According to DD-PBE0 on HSE06 geometries, Ga incorporated on the In sublattice in bixbyite In$_2$O$_3$ in Ia$\bar{3}$, cubic (charge +1, spin 1/2, on the In site with 6 O at a mean 2.18 Å, about C1 symmetry, nucleus: In with 5 O at 2.09 to 2.19 Å, 2.54 Å from the atom with the most spin) (remark: the isotropic part lacks core polarization) has an isotropic ¹¹⁵In hyperfine coupling a of -219 MHz and an axial ¹¹⁵In hyperfine coupling b (A∥ = a + 2b) of -2.33 MHz.